| Compound | Space group | System | Method | Remark | Result |
|---|---|---|---|---|---|
| ScFeAl5 | P4/mmm | - | DFT-LDA | doubtful: the average over energy may be far from the value at the Fermi level itself, and can even change the other way | electronic DOS in a window of about ±0.4 eV centered on the Fermi energy 0.440 states/eV per atom |
| Sr2AuZn3 | Fmmm | Ga_Zn (site 2 of 2), sublattice concentration 1/18 | HSE06 hybrid DFT | - | electronic DOS in a window of about ±0.4 eV centered on the Fermi energy 0.515 states/eV per atom |
| Mn2RhAuSb2 | P-4m2 | - | LAK | doubtful | electronic DOS in a window of about ±0.4 eV centered on the Fermi energy 0.336 states/eV per atom |
| Y2NbIr4Si3 | P-4m2 | Ga_Si (5-fold site), sublattice concentration 1/12 | HSE06 hybrid DFT | - | electronic DOS in a window of about ±0.4 eV centered on the Fermi energy 0.410 states/eV per atom |
| ZrAuInSn | Pmmm | Zr_Sn^{×}, 32-atom supercell | DFT (PBEsol) | - | electronic DOS in a window of about ±0.4 eV centered on the Fermi energy 0.476 states/eV per atom |
| VMo2CrN4 | P3m1 | Ti_V, sublattice concentration 1/4 | DFT (PBEsol) | - | electronic DOS in a window of about ±0.4 eV centered on the Fermi energy 0.410 states/eV per atom; total spin moment per cell 0.023 Bohr magnetons |
| Sn4Sb3Te | Cmmm | - | r2SCAN meta-GGA | - | electronic DOS in a window of about ±0.4 eV centered on the Fermi energy 0.450 states/eV per atom |
| LaAu2Ge2 | P4/nmm | - | r2SCAN meta-GGA | - | electronic DOS in a window of about ±0.4 eV centered on the Fermi energy 0.336 states/eV per atom |
| BaV2P2 | I4/mmm | As substituting for P, 1 in 10 | rev-vdW-DF2 | - | electronic DOS in a window of about ±0.4 eV centered on the Fermi energy 0.699 states/eV per atom |
| Sc8C3N | R-3m | - | HSE06 hybrid DFT | - | electronic DOS in a window of about ±0.4 eV centered on the Fermi energy 0.335 states/eV per atom |
| 9R-barium ruthenate | - | Hf_Ru (site 1 of 2), sublattice concentration 1/6 | r2SCAN meta-GGA | - | electronic DOS in a window of about ±0.4 eV centered on the Fermi energy 0.556 states/eV per atom |
| δ-titanium mononitride | - | - | HSE06 hybrid DFT | - | electronic DOS in a window of about ±0.4 eV centered on the Fermi energy 0.317 states/eV per atom |